## nitrogen vacancy (V_N) in the vicinity of the Si₂N₂O/Si(001) interface, distance to interface 1 = 1.4 Å, in a-Si₂N₂O, Si coordination number 3
HISS results
remark: one site in one model; shallow levels aren't counted
stable charge state throughout the Si band gap: 1 e

## hcp-Ru STGB (112̄1)[11̄00] with Nb solute, one solute per 0.84 nm² of boundary area
r2SCAN results
remark: not checked against measurements; the host has moments that may be an artifact
surface binding energy of the solute relative to a substitutional site in bulk Ru, negative for binding, for the site inherited from the cleaved boundary: -0.56 eV

## the reaction H2* + F* → HF* + H* on Ru/Si-terminated CsCl-type RuSi(110) precovered with 15.4 F per nm², 0.97 nm² cell
optB88-vdW//rev-vdW-DF2 results
remark: the same calculation in rev-vdW-DF2 missed its lab check on clean surfaces' barriers; the layer has a lower arrangement that the search missed; the surface itself rearranges; the layer rearranges into a lower form than its reference; the search may have missed a lower arrangement of the layer; may include a further rebuilding of the surface; the layer is metastable
change in transition-state energy from the clean surface, with both energies relative to the gas: 0.82 eV

## 4H-silicon carbide, B-C pair (BSi–CSi), kk configuration on the Si sublattice in 4H, 0 charge state, total spin 1/2, near-C1 symmetry
HSE06 results
spin population summed over all B atoms: 0.02 electrons
spin population summed over all C atoms: 0.92 electrons
spin population summed over all Si atoms: 0.06 electrons

## the reaction NH3* → NH2* + H* on Rh(211) precovered with 1.7 (MeCp) per nm², 1.78 nm² cell
rev-vdW-DF2 results
remark: not checked against measurements; the layer has a lower arrangement that the search missed
ΔE of reaction with adsorbates at infinite separation: -0.56 eV

## single O atom adsorbed on clean GaAs(110)
r²SCAN+rVV10 results
nearest-neighbor Ga distance at the lowest-energy site: 1.80 angstrom
zad − z_top(clean) at the lowest-energy site: 0.35 angstrom
Bader charge in the most favourable adsorption site: -1.20 e
unsigned Hirshfeld spin moment of the adatom in its ground-state adsorption site: 0.00 Bohr magnetons

## protolytic elimination of HF from NbF₅ + PH₃ to form Nb(PH₂)F₄ in the gas phase
ωB97X-D3(BJ) results
entropy of reaction at 298 K and 1 bar: 6.0 J/(mol K)
ZPE correction to ΔH_rxn: 1.7 kJ/mol

## niobium nitride Nb₄N₃ (space group I4/mmm, tetragonal), Au diffusing interstitially
r2SCAN results
net atomic charge of Au from Bader analysis, lowest-energy state: -1.10 e
magnetic moment of Au in the lowest-energy state: 0 Bohr magnetons
defect relaxation volume in the ground state: 18.3 Å3
shortest Au–Nb interatomic distance in the most stable configuration: 2.45 angstrom
shortest Au–N interatomic distance in the most stable configuration: 3.09 angstrom